{"formula": "Si-terminated C49-TiSi2(021) slab (cell edges a < c < b) with adsorbed SiHOCH(CH3)2", "xc": "rev-vdW-DF2", "remark": "the surface itself rearranges", "adsorbate Si–H bond length [Å]": 1.50}